First-principles data

PBEsol ΔSCF on r2SCAN+rVV10 geometries predicts that a surface Ir atom (bonded to 9 Ir, and to Cl and W of the adsorbate; 0.1 Å above the adsorbate-free surface's top heavy atom) beside the adsorbed product of the step WCl5 → WCl4* + Cl* on clean (111) surface of iridium (surface coverage 0.98 nm⁻²) (remark: its lab check passed, but had no case like this; the product may have lower forms) has a core-level Ir 4f7/2 binding energy (from the Fermi level, calibrated to one measured line) of 60.54 eV and a core-level Ir 4f7/2 binding-energy shift (relative to the substrate's own line) of -0.27 eV.